double perovskite TaYbBa2O6 by DFT (r2SCAN) -> density 8.12 g cm⁻³
Pt4Pd2Mg2P (I4/mmm, #139) by DFT (r2SCAN) (remark: elastically unstable) -> density 12.3 g cm⁻³
BiCoP2O8 (P-3m1, #164) by r2SCAN+U -> density 5.12 g cm⁻³
PuNp2Rb3S6 (C2/m, #12) by r2SCAN+rVV10 -> density 5.67 g cm⁻³
ZrI4O12 (P4/n, #85) by r2SCAN+rVV10 -> density 5.09 g cm⁻³; vs measured: density = 4.99 g/cm³ (single crystal, X-ray density, X-ray diffraction)
ZrP2S6 (Fdd2) by r2SCAN+rVV10 (remark: elastically unstable) -> density 2.41 g cm⁻³
LaMgCu2Zn2 (P-3m1) by DFT (r2SCAN) (remark: elastically unstable) -> density 6.25 g cm⁻³
Cr3NbP6O24 (R3, #146) by r2SCAN+U -> density 3.13 g cm⁻³
Cu2TiV3(PO4)6 (P1) by r2SCAN+U -> density 3.45 g cm⁻³
Zn3Cu2Ni3 (Immm, #71) by DFT (r2SCAN) -> density 8.97 g cm⁻³
Nb3Te4Se2 (P3m1, #156) by r2SCAN+rVV10 -> density 6.55 g cm⁻³
NbScSi (I4/mmm, #139) by DFT (r2SCAN) (remark: elastically unstable) -> density 4.97 g cm⁻³